Ti3GaO6 (R3); PBEsol; cell volume per atom: 10.2 Å³/atom
LaScC (Pmmn), (010)-oriented surface, 18.3 Å slab; vdW-DF3-opt1; work function φ: 2.93 eV
Ba2AuSn3 (Fmmm), Pd atom occupying an Au lattice site, sublattice concentration 1/4; r2SCAN; length of lattice vector a: 9.584 Å; cell length b: 10.13 Å; lattice parameter c: 16.61 Å; mean dopant-site bond length (CN = 3): 2.633 Å; volume change per atom: -0.662 %
Ba2Zn2PAsO (Cm), (010)-oriented surface, 8.1 Å slab; r2SCAN; E_vac − E_VBM: 3.83 eV
Zn8S3Te5 (Pm); r2SCAN; length of lattice vector a: 9.845 Å; cell length b: 4.135 Å; lattice parameter c: 9.854 Å
Sr2RuFeO6 (C2/m), neutral Ru-site vacancy, 40-atom host supercell, chemical potentials taken from the elemental phases; r2SCAN (remark: doubtful); formation energy E_f: 5.14 eV
V3Ru2 (P4/mmm); r2SCAN+rVV10; E_form: -0.31 eV per atom
Fe3CoPt2Ni2 (Pmmm), neutral Ni-site vacancy (next to 8 Fe and 4 Pt), 32 atoms/cell; r2SCAN; density of states within about 0.4 eV of the Fermi energy: 0.572 states/eV per atom; spin polarization near the Fermi level: -55.73 %; net magnetic moment of the simulation cell (spin only): 52.67 μB; highest spin moment of any atom: 3.230 μB